| compound | space group | functional | remark | energy of mixing from PbSnTe2 and PbSnSe2 in the P-3m1 structure [meV/atom] |
|---|---|---|---|---|
| Pb3Sn3Te5Se | C2/m | DFT-r2SCAN | doubtful: it includes the strain energy of another functional's geometry | 7.249 |
| Pb3Sn3Te2Se4 | Cm | DFT-PBEsol | - | 15.45 |